CuZr in Cmcm, +3% biaxial strain in the (100) plane by MS2 → calculated band gap 0.00 eV
table salt by r²SCAN → calculated band gap 5.75 eV; vs expt.: band gap = 8.6 eV (298 K)
Co4GeSi3 in P21 by r²SCAN → volume 11.7 Å³/atom
Ba4Zr3SnO12 in Im-3m by LDA (remark: doubtful) → hole mass (harmonic mean over directions) 1.123 m_e
rock-salt AgF in Fm-3m by GGA-PBE → lattice constant a 5.019 Å, density 6.664 g/cm³, mean distance to the nearest neighbour 2.510 Å, shortest distance from Ag to its first shell of neighbours 2.510 Å, longest distance from Ag to its first shell of neighbours 2.510 Å; vs expt.: a = 4.92 Å (rocksalt, 298 K), density = 7.076 g/cm³ (293 K)
Sn3Si5 in P-43m, #215 by GFN1-xTB (tight binding) → shear modulus (Hill average) 25.78 GPa, Young's modulus (Hill average) 69.16 GPa, elastic constant C11 100.2 GPa, elastic constant C12 59.02 GPa, elastic constant C44 29.99 GPa
Ag2CuSn in Pmm2, #25, at 5 GPa by GGA-PBE → density of states within about 0.2 eV of the Fermi level 0.260 states/eV per atom
W3Mo5 in Cmm2, #35, +2.4% uniaxial strain along [100] by r²SCAN → volume 16.0 Å³/atom
CsRbMg2Cl6 in P-6m2, -2% biaxial strain in the (0001) plane by PBE0@PBE → calculated smallest direct gap 7.180 eV
MgCdZn2O4 in P3m1, #156, +1.5% biaxial strain in the (0001) plane, other dimensions held by MACE-MPA-0 (machine-learned potential) → energy relative to the unstrained cell 4.286 meV/atom, mean in-plane stress, positive in tension 3.302 GPa
TaPt4S10 in C2/m, -1% biaxial strain in the (100) plane by PBE+D3(BJ) → calculated band gap 0.00 eV
SbTaCl8 in Cmmm, #65, at 1.5 GPa by PBE+D3(BJ) → hole mass (harmonic mean over directions) 0.792 m_e
lanthanum niobate in Cmmm, #65 by r²SCAN → energy of formation -3.20 eV/atom
WMo3 in Cmmm, #65, -3% uniaxial strain along [010] by PET-OMAD-S (machine-learned potential) → energy relative to the unstrained cell 11.52 meV/atom, uniaxial stress, positive in tension -7.975 GPa
cadmium sulphide in R3m, #160 by r²SCAN → energy of formation -0.80 eV/atom; vs expt.: CdS (α, wurtzite, P63mc): formation enthalpy = -34.5 kcal/mol (298 K)
B1 vanadium monocarbide by GGA-PBE (remark: without LO-TO splitting) → top optical phonon 548 cm-1
Li4AgF5 in C2/m, #12, -0.75% biaxial strain in the (001) plane by GGA-PBE → mean electron mass 1.03 m_e
In2Al2P3Bi in Pm, #6 by GGA-PBEsol (remark: without LO-TO splitting) → top optical phonon 368 cm-1
HfTi3Si4 in Pmmm, #47, -0.5% biaxial strain in the (010) plane by GGA-PBEsol → lattice constant a 3.642 Å, lattice constant b 4.296 Å, lattice constant c 7.570 Å, density 6.090 g/cm³, mean distance to the nearest neighbour 2.607 Å, shortest distance from Hf to its first shell of neighbours 2.678 Å
WC-type NbN in P-6m2, +2% uniaxial strain along [0001] by GGA-PBEsol → calculated band gap 0.00 eV; vs expt.: unstrained NbN (δ, cubic, Fm-3m): band gap = 0 eV (a metal, no gap)
GaAlSb2 in P3m1 by PET-MAD-S 1.6 (machine-learned potential) → volume 29.2 Å³/atom
ZrTiCo2Bi2 in P-4m2 by GGA-PBEsol → calculated smallest direct gap 0.984 eV
LuCo4B in P6/mmm by LDA (remark: doubtful: it includes the strain energy of another functional's geometry) → energy of formation -0.37 eV/atom
silver zinc tin sulfide in I-42m, #121 by GW (G0W0 from PBE) → calculated smallest direct gap 0.715 eV